{"formula": "CO adsorbed on bare TiN(111), ending in Ti", "case": "coverage 1.08 per nm², intact", "xc": "rev-vdW-DF2", "shortest bond from adsorbate C to surface Ti [Å]": 1.99}
{"formula": "C/γ-TiAl(110) (Al termination)", "xc": "rev-vdW-DF2", "shortest bond from adsorbate C to surface Ti [Å]": 1.97, "shortest bond from adsorbate C to surface Al [Å]": 2.01}
{"formula": "AlMe3 adsorbed on bare C54-TiSi2(001)", "case": "coverage 0.64 per nm², intact", "xc": "rev-vdW-DF2", "remark": "the thin slab distorts; the surface is metastable, as it has a lower form; a bond of the surface opens", "shortest bond from adsorbate C to surface Ti [Å]": 2.35}
{"formula": "MgCp2 adsorbed on bare anatase TiO2(101)", "case": "coverage 0.86 per nm², intact", "xc": "r²SCAN+rVV10", "remark": "partly dissociated, with a bond stretched by over 18%", "shortest bond from adsorbate C to surface Ti [Å]": 2.38, "shortest bond from adsorbate Mg to surface O [Å]": 1.98, "largest change in Mg-C bond length on adsorption [Å]": 0.999, "largest change in C-C bond length on adsorption [Å]": -0.030}
{"formula": "acetic acid adsorbed on clean Ti(0001)", "case": "coverage 0.84 per nm², intact", "xc": "r²SCAN+rVV10", "remark": "the slab's magnetism is unchecked; the slab's magnetism is probably much exaggerated; at best metastable, as a reacted form is lower in r2SCAN+rVV10", "shortest bond from adsorbate C to surface Ti [Å]": 2.18, "shortest bond from adsorbate O to surface Ti [Å]": 2.06, "largest change in C-O bond length on adsorption [Å]": 0.253, "largest change in C-H bond length on adsorption [Å]": 0.008, "largest change in C-C bond length on adsorption [Å]": 0.007}
{"formula": "CH3N(ads) on Ti5Si3(0001) with Si/Ti termination", "xc": "rev-vdW-DF2", "remark": "the program warned about an electronic state", "shortest bond from adsorbate C to surface Ti [Å]": 2.51, "shortest bond from adsorbate H to surface Ti [Å]": 2.11, "shortest bond from adsorbate N to surface Ti [Å]": 2.01, "longest C-H bond length within the adsorbate [Å]": 1.15, "C-N bond length within the adsorbate [Å]": 1.45}